First-principles data

With DFT (r2SCAN), we obtain for stannite Cu$_{2}$CdSnS$_{4}$ in I$\bar{4}$2m a distance between the nearest copper and sulfur atoms of 2.31 angstrom, a distance between the nearest tin and sulfur atoms of 2.44 angstrom and a distance between the nearest cadmium and sulfur atoms of 2.54 angstrom.

With DFT (r2SCAN), we obtain for PdScTeO$_{6}$ in P4$_{2}$nm a formation energy of -1.6 eV atom⁻¹.

With r²SCAN+rVV10, we obtain for the (30-1) surface of Y2SnSe4 in C2/m (ending in 2 Se over Y) a surface formation energy of 0.5 J/m^2.

Calculations on the (001) face of Cu$_{2}$MgSiSe$_{2}$S$_{2}$ in C2 (terminated by half a plane of Mg over Se) with DFT (r2SCAN) yield a Δz of surface Mg (positive away from the slab center) of -1.15 angstrom.

With DFT (r2SCAN), we obtain for the (100) face of UB$_{12}$ in Fm$\bar{3}$m (terminated by 4 B over 4 B) a work function Φ of 5.3 eV. When UB12 (Fm-3m) is measured, the work function is 2.96 eV (298 K).

Calculations on the (100) face of Nb$_{2}$Te$_{3}$ in C2/m (terminated by Te over 2 Te) with r²SCAN+rVV10 yield a surface formation energy of 0.2 J/m^2.

Calculations on a vacancy of Ge next to interstitial H in rutile GeO2 in P42/mnm with hybrid DFT (HSE06) (remark: the host may rearrange around v_Ge–H_i(0); v_Ge–H_i can rearrange into a lower defect; v_Ge(0) can rearrange into a lower defect; the host may rearrange around v_Ge(0); v_Ge can rearrange into a lower defect) yield a binding energy E$_{b}$ (neutral defects, positive if bound) of 4.42 eV.

Calculations on a disordered solid solution of Cd$_{0.743}$Hg$_{0.257}$Te in F$\bar{4}$3m with r²SCAN+rVV10 yield a formation energy of -0.4 eV atom⁻¹.

With DFT (r2SCAN), we obtain for the (010) face of LaRhO$_{3}$ in Pnma (terminated by half a plane of Rh over O) a surface formation energy of 2.1 J/m^2.

With hybrid DFT (HSE06), we obtain for a Zr-site vacancy complexed with the H interstitial (V$_\text{Zr}$–H$_\text{i}$) in monoclinic ZrO$_{2}$ a metastable charge-state transition level (2−/1−) referenced to the VBM of 2.08 eV, a metastable charge-state transition level (2−/1−) under the CBM of 3.13 eV, a metastable charge-state transition level (3−/2−) referenced to the VBM of 1.47 eV and a metastable charge-state transition level (3−/2−) under the CBM of 3.74 eV.

Calculations on P on Si's site next to Si on N's site in β-Si3N4 in P63/m with DFT (r2SCAN) (remark: P_Si–Si_N(-1) can rearrange into a lower defect; P_Si–Si_N(-2) can rearrange into a lower defect; P_Si–Si_N can rearrange into a lower defect) yield a charge-state transition level (2−/1−) referenced to the VBM of 4.30 eV.

Calculations on O-site F (F$_\text{O}$) in BiCuOSe in P4/nmm with r²SCAN with HSE06 band edges yield a charge-state transition level (0/1+) referenced to the VBM of 1.13 eV and a charge-state transition level (0/1+) under the CBM of 0.00 eV.

With DFT (r2SCAN), we obtain for the (111) face of Co$_{2}$GaAl in Fm$\bar{3}$m (terminated by Co over Al and, on the other side, terminated by Ga over Co) an average surface energy of 2.46 J/m^2 and a directionally averaged mean tensile surface stress f of 1.3 N/m.

Calculations on the (101) face of LaY$_{7}$O$_{12}$ in I2$_{1}$2$_{1}$2$_{1}$ (terminated by LaO$_{2}$ over Y$_{2}$O$_{2}$ and, on the other side, terminated by O over YO, Y$_{2}$O$_{2}$, YO, O and Y) with DFT (r2SCAN) yield an average surface energy of 1.21 J/m^2, a position of filled surface states above the valence band edge of 0.21 eV, an offset of the empty surface band minimum below the bulk CBM of 0.77 eV and a directionally averaged mean tensile surface stress f of 0.6 N/m.

Calculations on a random alloy of LaGdO3 in Ia-3 with DFT (r2SCAN) yield a formation energy of -3.7 eV atom⁻¹.

Calculations on the (111) face of CoIrP in F$\bar{4}$3m (terminated by Co over P) with DFT (r2SCAN) yield a work function Φ of 4.3 eV.

With DFT (r2SCAN), we obtain for the (100) face of CaPtGa in Pnma (terminated by Ca over Ga) a mean of the two principal surface stresses (tension positive) of 1.5 N/m.

With r²SCAN+rVV10 with HSE06 band edges, we obtain for Gd on Cs's site in Cs3Al2Sb3 in P21/m (site 2e at 0.96 0.25 0.6, in the growth that favours it most) a formation energy with the Fermi level at midgap of 1.65 eV.

With r²SCAN with HSE06 band edges, we obtain for Si vacancy in BaSiN2 in Cmce (in the growth that favours it most) a formation energy with the Fermi level at midgap of 4.87 eV.

With r²SCAN with HSE06 band edges, we obtain for Y-site Ho (Ho$_\text{Y}$) in Y$_{3}$CuSiS$_{7}$ in P6$_{3}$ (in the growth limit that most favours this defect) a formation energy E$_{f}$ of the defect with charge +2 for a Fermi level at the top of the valence band of 0.62 eV, a formation energy E$_{f}$ of the defect with charge +1 for a Fermi level at the top of the valence band of -0.04 eV and a formation energy E$_{f}$ of the defect with charge 0 for a Fermi level at the top of the valence band of 0.07 eV.

With DFT (r2SCAN), we obtain for the (110) surface of Ta5Ni4P4 in I4/m (ending in Ni over Ta) a mean of the two principal surface stresses (tension positive) of -0.1 N/m.

With r²SCAN+U, we obtain for the (001) face of Na$_{4}$FeO$_{4}$ in P$\bar{1}$ (terminated by Na over O) a surface formation energy of 0.7 J/m^2.

With hybrid DFT (HSE06), we obtain for S-site F (F$_\text{S}$) in 2H-WS$_{2}$ a 300 K emission peak width (FWHM) for capture of a CBM electron by the +1 charge state of 0.40 eV.

Calculations on a Ge-site vacancy (V$_\text{Ge}$) in Cu$_{2}$CdGeTe$_{3}$S in Cm (in the growth limit that most favours this defect) with r²SCAN+rVV10 with HSE06 band edges yield a formation energy E$_{f}$ of the defect with charge +2 for a Fermi level at the top of the valence band of 1.94 eV, a formation energy E$_{f}$ of the defect with charge -2 for a Fermi level at the top of the valence band of 3.22 eV, a formation energy E$_{f}$ of the defect with charge -3 for a Fermi level at the top of the valence band of 3.84 eV and a formation energy E$_{f}$ of the defect with charge -4 for a Fermi level at the top of the valence band of 5.23 eV.

With DFT (r2SCAN), we obtain for the (10-11) surface of Hf3Nb2Ga3 in P63/mcm (ending in 2 Hf over Ga) a work function Φ of 3.4 eV.

Calculations on Si-site As (As$_\text{Si}$) in chalcopyrite-type ZnSiP$_{2}$ with DD-RSH-CAM yield a charge-state transition level (0/1+) referenced to the VBM of 1.62 eV, a charge-state transition level (0/1+) under the CBM of 0.41 eV, a charge-state transition level (1−/0) referenced to the VBM of 1.98 eV and a charge-state transition level (1−/0) under the CBM of 0.05 eV.

With r²SCAN with HSE06 band edges, we obtain for Ga vacancy in InGa7N8 in Cm (site 2a at 0.09 0 0.67) (remark: further charges may be stable) a number of singly occupied orbitals in the +3 charge state of 0.00, a number of singly occupied orbitals in the +1 charge state of 0.00, a number of singly occupied orbitals in the -1 charge state of 2, a number of singly occupied orbitals in the -2 charge state of 1 and a number of singly occupied orbitals in the -3 charge state of 0.00.

Calculations on B1 SrSe with r²SCAN+rVV10 with HSE06 band edges yield a p-type Fermi-level pinning energy relative to the valence band maximum of -0.61 eV and an n-type Fermi-level limit below the conduction band edge of -1.46 eV.

Calculations on S on F's site in TmMoO4F in C2/m (in the growth that favours it most) with r²SCAN with HSE06 band edges (remark: further charges may be stable) yield a formation energy E$_{f}$ of the defect with charge +3 for a Fermi level at the top of the valence band of -5.01 eV, a formation energy E$_{f}$ of the defect with charge +2 for a Fermi level at the top of the valence band of -3.33 eV, a formation energy E$_{f}$ of the defect with charge +1 for a Fermi level at the top of the valence band of -1.14 eV, a formation energy E$_{f}$ of the defect with charge 0 for a Fermi level at the top of the valence band of 2.26 eV and a formation energy E$_{f}$ of the defect with charge -1 for a Fermi level at the top of the valence band of 5.63 eV.

Calculations on a Mg-site vacancy (V$_\text{Mg}$) in MgB$_{2}$C$_{2}$ in Cmce (8f site at (0, 0.22, 0.49), most favorable growth conditions for the defect) with r²SCAN with HSE06 band edges yield a formation energy with the Fermi level at midgap of 1.73 eV.

With r²SCAN with HSE06 band edges, we obtain for Mg-site Li (Li$_\text{Mg}$) in Sr$_{2}$MgTeO$_{6}$ in C2/m (in the growth limit that most favours this defect) a formation energy E$_{f}$ of the defect with charge +2 for a Fermi level at the top of the valence band of 0.44 eV, a formation energy E$_{f}$ of the defect with charge 0 for a Fermi level at the top of the valence band of 1.15 eV and a formation energy E$_{f}$ of the defect with charge -1 for a Fermi level at the top of the valence band of 2.06 eV.

With r²SCAN+rVV10, we obtain for the (210) face of TaTe$_{4}$ in P4/mcc (terminated by Te over Te, half a plane of Te and Te) a work function Φ of 4.2 eV.